orthorhombic In₄Te₃ (010) covered by hexagonal BN (0001) | r2SCAN+rVV10 | work of separation per unit area 0.16 J/m^2 | minimum interfacial distance 3.63 Å | interfacial dipole -0.29 eV
I41/a CaZnF4(101) on R-3m LiRhO2(0001) | r2SCAN+rVV10 | work of separation per unit area 1.52 J/m^2 | minimum interfacial distance 1.85 Å | interfacial dipole 0.07 eV
P-3m1 PtSe2(0001) on P21/m PbTi3O7(001) | r2SCAN+rVV10 (remark: this method failed a lab check: work of separation) | work of separation per unit area 0.55 J/m^2
Hf₂Ga contact to In₂AsP (001) | r2SCAN with HSE06 band edges (remark: this method failed its lab check) | φ_Bn -0.12 eV | φ_Bp 0.87 eV